Simulation summary

amorphous InGaZnO4 of low density (5.24 g/cm³), Zn atom (bonded to 4 O; 3.72 Å from the defect) at interstitial H (charge -1; as a hydroxyl; nearest metals Zn at 2.4 Å, Ga at 2.6 Å, In at 2.6 Å, In at 2.7 Å and Ga at 2.9 Å) by HSE06 on r²SCAN geometries (remark: such values missed their lab check; a learned potential made the glass; metals trap two of the electrons, and in HSE06 such forms are almost never as stable as charge +1) → nuclear quadrupole coupling constant C_Q of ⁶⁷Zn 25.9 MHz
amorphous oxide with a metal composition of In:Ga:Zn = 5:1:3, Zn atom (bonded to 4 O and 1 H; to 5 O without the defect; 1.90 Å from the defect) at an O vacancy holding one H (charge -1; as H on metal; the missing O was bonded to 3 In and 1 Zn; nearest metals In at 1.7 Å, Zn at 2.1 Å, In at 2.5 Å, In at 2.6 Å and In at 3.4 Å) by DFT-r2SCAN (remark: such values missed their lab check; a learned potential made the glass; it may ionize in a larger cell; metals trap two of the electrons, and in HSE06 such forms are almost never as stable as charge +1) → nuclear quadrupole coupling constant C_Q of ⁶⁷Zn -23.0 MHz, η (EFG) 0.80
amorphous oxide with a metal composition of In:Ga:Zn = 4:2:3, Zn atom (bonded to 4 O at 1.91 to 2.09 Å), defect-free, quenched sample 6 by LAK on r²SCAN geometries (remark: such values missed their lab check; a learned potential made the glass) → nuclear quadrupole coupling constant C_Q of ⁶⁷Zn -23.1 MHz
amorphous In-Zn oxide (In:Zn = 2:1), Zn atom (bonded to 4 O; 3.32 Å from the defect) at interstitial H (charge -1; as H on metal; nearest metals Zn at 1.6 Å, Zn at 1.7 Å, In at 3.0 Å, Zn at 3.3 Å and In at 3.4 Å) by HSE06 on r²SCAN geometries (remark: such values missed their lab check; a learned potential made the glass; usually not the lowest form at this charge) → nuclear quadrupole coupling constant C_Q of ⁶⁷Zn -21.6 MHz
amorphous Ga-Zn oxide (Ga:Zn = 1:5), Zn atom (bonded to 4 O; 3.38 Å from the defect) at an O vacancy holding one H (charge -1; as H on metal; the missing O was bonded to 2 Ga and 1 Zn; nearest metals Ga at 1.7 Å, Zn at 1.8 Å, Ga at 2.5 Å, Zn at 3.1 Å and Zn at 3.3 Å) by DFT-r2SCAN (remark: such values missed their lab check; a learned potential made the glass; metals trap two of the electrons, and in HSE06 such forms are almost never as stable as charge +1) → nuclear quadrupole coupling constant C_Q of ⁶⁷Zn -24.7 MHz, η (EFG) 0.64
amorphous In-Ga-Zn oxide (In:Ga:Zn = 2:1:1), Zn atom (bonded to 4 O; 2.33 Å from the defect) at interstitial H (charge -1; as a hydroxyl; nearest metals Zn at 2.3 Å, In at 2.6 Å, In at 2.7 Å, In at 3.0 Å and In at 3.0 Å) by HSE06 on r²SCAN geometries (remark: such values missed their lab check; a learned potential made the glass; it may ionize in a larger cell; metals trap two of the electrons, and in HSE06 such forms are almost never as stable as charge +1) → nuclear quadrupole coupling constant C_Q of ⁶⁷Zn -13.9 MHz
In-Zn-O in the amorphous phase (In:Zn at. ratio 1:1), Zn atom (neighbours O at 1.96, 1.98 and 2.15 Å; H at 1.61 Å; nearest metal Zn at 2.89 Å; 1.61 Å from the defect) at an O vacancy holding two H (charge 0; as two H on metals; the missing O was bonded to 2 In and 1 Zn; nearest metals Zn at 1.9 Å, In at 2.0 Å, In at 2.1 Å, In at 3.1 Å and In at 3.4 Å) by DFT-r2SCAN (remark: such values missed their lab check; a learned potential made the glass; includes a lasting rearrangement of the glass) → nuclear quadrupole coupling constant C_Q of ⁶⁷Zn 33.0 MHz, η (EFG) 0.22
In-Zn-O in the amorphous phase (In:Zn at. ratio 1:3), Zn atom (bonded to 4 O; 2.41 Å from the defect) at an O vacancy holding one H (charge -1; as H on metal; the missing O was bonded to 4 Zn; nearest metals Zn at 1.3 Å, Zn at 1.7 Å, Zn at 1.7 Å, Zn at 2.8 Å and In at 3.3 Å) by HSE06 on r²SCAN geometries (remark: such values missed their lab check; a learned potential made the glass; it may ionize in a larger cell; metals trap two of the electrons, and in HSE06 such forms are almost never as stable as charge +1; includes a lasting rearrangement of the glass) → nuclear quadrupole coupling constant C_Q of ⁶⁷Zn 31.4 MHz
Ga-Zn-O in the amorphous phase (Ga:Zn at. ratio 1:1), Zn atom (bonded to 4 O; 3.34 Å from the defect) at interstitial H (charge -1; as H on metal; nearest metals Ga at 1.6 Å, Zn at 2.4 Å, Ga at 3.0 Å, Ga at 3.2 Å and Zn at 3.3 Å) by DFT-r2SCAN (remark: such values missed their lab check; a learned potential made the glass; usually not the lowest form at this charge) → nuclear quadrupole coupling constant C_Q of ⁶⁷Zn 22.1 MHz, η (EFG) 0.79
amorphous oxide with a metal composition of In:Ga:Zn = 3:1:2, Zn atom (bonded to 4 O; 3.30 Å from the defect) at an O vacancy holding one H (charge +1; as H on metal; the missing O was bonded to 3 In and 1 Zn; nearest metals Zn at 2.0 Å, In at 2.2 Å, In at 2.5 Å, In at 2.5 Å and In at 3.6 Å) by HSE06 on r²SCAN geometries (remark: such values missed their lab check; a learned potential made the glass) → nuclear quadrupole coupling constant C_Q of ⁶⁷Zn 19.5 MHz
amorphous In-Zn oxide (In:Zn = 1:2), Zn atom (bonded to 4 O at 1.97 to 2.05 Å), defect-free, quenched sample 1 by DFT-r2SCAN (remark: such values missed their lab check; a learned potential made the glass) → nuclear quadrupole coupling constant C_Q of ⁶⁷Zn 16.8 MHz, η (EFG) 0.19
amorphous In-Ga-Zn oxide (In:Ga:Zn = 1:3:6), Zn atom (bonded to 5 O at 1.95 to 2.23 Å), defect-free, quenched sample 2 by HSE06 on r²SCAN geometries (remark: such values missed their lab check; a learned potential made the glass) → nuclear quadrupole coupling constant C_Q of ⁶⁷Zn 15.3 MHz
amorphous oxide with a metal composition of In:Ga:Zn = 1:1:2, Zn atom (bonded to 4 O; 2.91 Å from the defect) at interstitial H (charge -1; as H on metal; nearest metals Zn at 1.7 Å, Ga at 1.7 Å, Zn at 2.9 Å, Zn at 3.0 Å and In at 3.3 Å) by LAK on r²SCAN geometries (remark: such values missed their lab check; a learned potential made the glass; usually not the lowest form at this charge; includes a lasting rearrangement of the glass; the sign means little, as η is near 1) → nuclear quadrupole coupling constant C_Q of ⁶⁷Zn 21.4 MHz
amorphous oxide with a metal composition of In:Ga:Zn = 5:1:6, Zn atom (bonded to 4 O at 1.94 to 2.00 Å), defect-free, quenched sample 4 by HSE06 on r²SCAN geometries (remark: such values missed their lab check; a learned potential made the glass) → nuclear quadrupole coupling constant C_Q of ⁶⁷Zn 22.9 MHz
amorphous oxide with a metal composition of In:Ga:Zn = 2:2:1, Zn atom (bonded to 4 O at 1.86 to 2.19 Å), defect-free, quenched sample 1 by HSE06 on r²SCAN geometries (remark: such values missed their lab check; a learned potential made the glass) → nuclear quadrupole coupling constant C_Q of ⁶⁷Zn 38.4 MHz
In-Zn-O in the amorphous phase (In:Zn at. ratio 1:5), Zn atom (bonded to 5 O; 2.63 Å from the defect) at interstitial H (charge -1; as a hydroxyl; nearest metals Zn at 2.4 Å, Zn at 2.5 Å, Zn at 2.5 Å, Zn at 2.5 Å and Zn at 2.6 Å) by LAK on r²SCAN geometries (remark: such values missed their lab check; a learned potential made the glass; it may ionize in a larger cell; metals trap two of the electrons, and in HSE06 such forms are almost never as stable as charge +1) → nuclear quadrupole coupling constant C_Q of ⁶⁷Zn 14.0 MHz